Computed values

When KBiF6 (space group R-3) is calculated with DFT-PBE, the crystal density is 2.99 g/cc, the E_compound − E_competing phases is -192 meV atom⁻¹ and the cohesive energy of the solid is 3.51 eV per atom. When intermetallic Lu₁₂Ni₂Sn₃ (space group I4/mmm) is calculated with DFT (r2SCAN), the crystal density is 9.98 g/cc, the E_compound − E_competing phases is 54 meV atom⁻¹, the cohesive energy of the solid is 4.59 eV per atom and the DOS(E_F) is 0.49 per eV per atom. When Rb₃AuGe₄ (rubidium gold germanide) (space group Pmmn) is calculated with r2SCAN+rVV10, the crystal density is 4.78 g/cc, the E_compound − E_competing phases is -34 meV atom⁻¹ and the cohesive energy of the solid is 3.12 eV per atom. When CaPt(CN)₂ (space group Imma) is calculated with DFT (r2SCAN), the crystal density is 4.66 g/cc, the E_compound − E_competing phases is 230 meV atom⁻¹, the cohesive energy of the solid is 5.88 eV per atom and the DOS(E_F) is 0.07 per eV per atom. We ran DFT (r2SCAN) on delta-molybdenum monocarbide and found that its crystal density is 8.65 g/cc, its cohesive energy of the solid is 6.46 eV per atom and its DOS(E_F) is 0.58 per eV per atom. In the lab, it shows a density of 9.15 g/cm³ (fcc). When NbNiP (niobium nickel phosphide) (space group P6̄2m) is calculated with DFT (r2SCAN), the crystal density is 7.81 g/cc, the E_compound − E_competing phases is 65 meV atom⁻¹, the cohesive energy of the solid is 5.67 eV per atom and the DOS(E_F) is 0.49 per eV per atom. We ran DFT (r2SCAN) on Rb2Zn2O3 (space group C2/m) and found that its crystal density is 5.06 g/cc, its E_compound − E_competing phases is 12 meV atom⁻¹ and its cohesive energy of the solid is 3.35 eV per atom. We ran r2SCAN+rVV10 on Cu₂Mg₄TiO₈ (copper magnesium titanium oxide) (space group I4/mmm) and found that its crystal density is 4.51 g/cc, its E_compound − E_competing phases is 81 meV atom⁻¹, its cohesive energy of the solid is 5.32 eV per atom and its DOS(E_F) is 0.22 per eV per atom.